First-principles data

We ran r²SCAN on HfZrW2Ge2 (hafnium zirconium tungsten germanide) [I4mm] (remark: without LO-TO splitting) and found that its top optical phonon is 256 cm⁻¹.
We ran HSE on Ta3Mo2 intermetallic [R-3m] and found that its density of states within about 0.2 eV of the Fermi level is 0.564 states/eV per atom.
We ran PET-OMat-S (machine-learned potential) on HfMoSi2C4 [P3m1] and found that its shear modulus (Hill average) is 62.80 GPa, its Young's modulus (Hill average) is 169.2 GPa, its elastic constant C11 is 305.9 GPa, its elastic constant C12 is 103.7 GPa, its elastic constant C13 is 115.7 GPa and its elastic constant C33 is 383.8 GPa.
We ran r2SCAN+rVV10 on Ca3Fe2O5 (calcium iron oxide) [Immm] and found that its density of states within about 0.2 eV of the Fermi level is 0.265 states/eV per atom, its spin polarisation near the Fermi level is -77.72 % and its largest spin moment on one atom is 3.176 μB.